orthorhombic SnAl$_2$GaZr$_2$ (001) surface (Pmma); r2SCAN; E$_{surf}$: 0.92 J/m²
orthorhombic InAu (Cmcm); r2SCAN+rVV10; formation energy from the elements: -0.27 eV atom⁻¹; vs measured: InAu (phase not stated): formation enthalpy = -10.8 kcal/mol (298.15 K)
InIO5 (C2/c); HSE06+D3; net magnetic moment μ: 0.00 Bohr magnetons per atom
CuI:Na ([Na] = 10^19.25 cm⁻³, growth temperature 250 °C, anion share 0.74); VASP (PBEsol with hybrid band edges); base-10 logarithm of the hole concentration per cm³: 18.81; acceptor ionization energy: 0.150 eV; log₁₀ solid solubility (cm⁻³): 16.31; dopant chemical potential relative to saturation: 0.305 eV
ZnTe doped to 10^17.25 cm⁻³ with nitrogen and grown at 1000 °C in 10^0 bar of hydrogen with the anion chemical potential a fraction 0.25 of the way from the anion-poor to the anion-rich limit; our DFT code (r2SCAN); base-10 logarithm of the hole concentration per cm³: 18.17; log₁₀ solid solubility (cm⁻³): 18.66; dopant chemical potential relative to saturation: -0.428 eV
SrIrSi (I41md); r2SCAN; formation energy from the elements: -0.67 eV atom⁻¹
monoclinic Ga$_4$CdAg$_2$Se$_8$ (P2); r2SCAN+rVV10; density: 5.45 g/cc; cohesive energy E$_c$: 3.36 eV atom⁻¹
monoclinic BeCsBN$_2$ (Cm); r2SCAN+rVV10; net magnetic moment μ: 0.00 Bohr magnetons per atom
SnHClBr(CH3); VASP (PBE-TS); lattice binding energy: 70.0 kJ/mol; molar specific volume: 86.4 cm³/mol
hexagonal Y$_5$La$_4$Ba (0001) surface (P-6m2); PBE; work function φ: 2.25 eV
rhombohedral PbHg$_4$Pd$_3$Cs$_2$ (R-3m); r2SCAN; atomic volume: 29.5 Å³ per atom
triclinic TaCaAs$_2$F$_{13}$ (P1); r2SCAN; net magnetic moment μ: 0.00 Bohr magnetons per atom
Cs2Cd2O3 (C2/m); r2SCAN+rVV10; atomic volume: 20.9 Å³ per atom
hexagonal Cu$_2$SrSi (0001) surface (P6$_3$/mmc); r2SCAN+rVV10; E$_{surf}$: 1.09 J/m²
CsSiN2H (C2/c); r2SCAN+rVV10; density: 4.16 g/cc; energy relative to the most stable decomposition products: -17 meV/atom; cohesive energy E$_c$: 4.34 eV atom⁻¹
chalcopyrite copper gallium sulfide (I-42d); r2SCAN; density: 4.41 g/cc; energy relative to the most stable decomposition products: -68 meV/atom; cohesive energy E$_c$: 3.87 eV atom⁻¹; vs measured: density = 4.36 g/cm³ (gallite)